Calculated properties

compound, space group, case, theory, result, lab value
SnCuIr2, No. 225, -, PBE, V/N 15.3 Å³ per atom, -
HgMnWBr7, C2, -, r2SCAN+U+rVV10, V/N 30.3 Å³ per atom, -
CdAsO2Cl, No. 1, -, HSE06+D3, calculated bandgap 4.65 eV, -
alpha-aluminium fluoride, -, -, r2SCAN, density 3.25 g/cc; E_hull (compound itself excluded from the hull) -3834 meV atom⁻¹; atomisation energy per atom 5.43 eV atom⁻¹, "density 3.1 g/cm³ (trigonal), cohesive energy 2067.5 kJ/mol, or 5.3571 eV per atom (298 K, standard enthalpy of atomisation)"
VZnBrCl3, No. 26, -, r2SCAN+U, density 3.24 g/cc; E_hull (compound itself excluded from the hull) 92 meV atom⁻¹, -
Li2LuScO4, P2/c, -, PBE0, DFT-PBE0 energy gap E_g 6.78 eV, -
CeLi2O3, No. 12, -, r2SCAN, ΔE_f -2.71 eV atom⁻¹, -
HfSr2S4, No. 139, -, r2SCAN+rVV10, density 4.47 g/cc; E_hull (compound itself excluded from the hull) 108 meV atom⁻¹; atomisation energy per atom 5.39 eV atom⁻¹, -
Ga4Ir4Ca, No. 123, -, r2SCAN, density 12.27 g/cc; E_hull (compound itself excluded from the hull) -29 meV atom⁻¹; atomisation energy per atom 5.25 eV atom⁻¹; total density of states (TDOS) at E_F 0.27 per eV per atom, -
AlGdLi2S4, No. 121, -, r2SCAN, V/N 18.9 Å³ per atom, -
NOCl (nitrosyl chloride), No. 62, -, r2SCAN+D4, V/N 19.2 Å³ per atom, -
vanadium dioxide(M1), No. 14, -, r2SCAN+U+rVV10, calculated minimum vertical gap between the valence and conduction bands 0.70 eV, -
AlMgLiH6, No. 150, -, r2SCAN, net spin moment 0.00 μB/atom, -
PtK2Cl3F, No. 38, -, r2SCAN, ΔE_f -1.76 eV atom⁻¹, -
CrWO6H3, No. 146, -, r2SCAN, net spin moment 0.00 μB/atom, -
WHfB4, No. 71, -, r2SCAN, density 12.17 g/cc; atomisation energy per atom 7.10 eV atom⁻¹; total density of states (TDOS) at E_F 0.25 per eV per atom, -
Co2NaRbO4, No. 82, -, r2SCAN, calculated minimum vertical gap between the valence and conduction bands 0.44 eV, -
RuMnSrNaO6, No. 1, -, r2SCAN+U, density 5.48 g/cc; total density of states (TDOS) at E_F 0.028 per eV per atom, -
RhCsF4, No. 127, -, r2SCAN+rVV10, ΔE_f -2.30 eV atom⁻¹, -
HgAu2SiTe4, I222, -, r2SCAN+rVV10, calculated minimum vertical gap between the valence and conduction bands 0.10 eV, -
Al9Mn6Cr2Ce2, No. 166, -, r2SCAN, density 5.03 g/cc; atomisation energy per atom 3.75 eV atom⁻¹; total density of states (TDOS) at E_F 0.633 per eV per atom, -
FeK2RbO4, No. 42, -, r2SCAN, ΔE_f -1.58 eV atom⁻¹, -
As2O3 (arsenic(III) oxide), No. 5, -, r2SCAN+D4, density 3.90 g/cc, As2O3 (phase not stated): density 3870 kg/m³
SnHgK2Te4, No. 121, -, HSEsol, ΔE_f -0.67 eV atom⁻¹, -
NiCu2O3, No. 2, -, r2SCAN, largest site-resolved magnetic moment 1.55 μB; magnetisation μ_0M 0.00 T, -
Fe2ScSi2, No. 139, compare: elements, PBEsol, band gap calculated with the PBEsol functional 0.00 eV, -
YHSe, No. 187, -, diffusion Monte Carlo on cohesion (with LDA's fixed nodes), atomisation energy per atom calculated with diffusion QMC 4.79 eV atom⁻¹, -
MgAlSe2Br, P3m1, -, r2SCAN+rVV10, density 3.90 g/cc; E_hull (compound itself excluded from the hull) 12 meV atom⁻¹; atomisation energy per atom 3.80 eV atom⁻¹, -
YAgTe2, P-421m, -, r2SCAN+rVV10, density 6.39 g/cc; E_hull (compound itself excluded from the hull) 2 meV atom⁻¹; atomisation energy per atom 4.20 eV atom⁻¹, "density 6.45 g/cm³ (tetragonal, AgGdTe2 type, X-ray)"
TaSeS, P63mc, -, r2SCAN+rVV10, net spin moment 0.00 μB/atom, -
Hf3Se2S4, No. 12, -, r2SCAN+rVV10, density 6.48 g/cc; E_hull (compound itself excluded from the hull) 1 meV atom⁻¹; atomisation energy per atom 5.91 eV atom⁻¹, -
Li2Mn3O7B2, No. 9, -, r2SCAN, V/N 10.4 Å³ per atom, -